When a surface Ru atom (bonded to O and 9 Ru, and to O of the adsorbate; 0.9 Å below the adsorbate-free surface's top heavy atom) beside intact adsorbed Hf(MeCp)2Me(OMe) on Ru(0001) with one hcp-bound O atom per four top-layer Ru atoms (2×2 periodicity) (0.57 nm⁻² coverage) is calculated with r²SCAN on r²SCAN+rVV10 geometries (remark: at best metastable, as a reacted form is lower), the ground-state QTAIM charge of Ru is 0.36 e and the Bader atomic charge q(Ru) in the core-hole final state, hole charge counted is 0.05 e.
When the point defect Ru_{i} in tantalum hemicarbide (space group No. 164) is calculated with DFT-r2SCAN, the QTAIM atomic charge q(Ru) is -1.59 e.
When vacancy-mediated migration of Ru in rhodium silicide (space group No. 62) (substitutional on the Rh site, paired with a Rh vacancy, b < a < c setting) is calculated with DFT-r2SCAN, the q_Bader(Ru) at the transition state is -0.75 e, the Ru magnetic moment at the saddle point is 0 μB, the relaxation volume ΔV_rel at the transition state is 0.3 Å^3, the minimum Ru-Si distance at the transition state is 2.18 Å and the minimum Ru-Rh distance at the transition state is 2.82 Å.
When vacancy-mediated migration of Ru in hafnium carbide (space group No. 225) (occupying the Hf lattice site, associated with a missing Hf atom) is calculated with DFT-r2SCAN, the q_Bader(Ru) at the transition state is 0.38 e, the Ru magnetic moment at the saddle point is 0 μB, the relaxation volume ΔV_rel at the transition state is -1.4 Å^3 and the minimum Ru-C distance at the transition state is 1.99 Å.